Simulation summary

HSE06 gives stannite copper zinc germanium sulfide [I-42m] a calculated band gap of 1.64 eV. Experimentally, it has a band gap of 2.25 eV (stannite, 300 K, direct).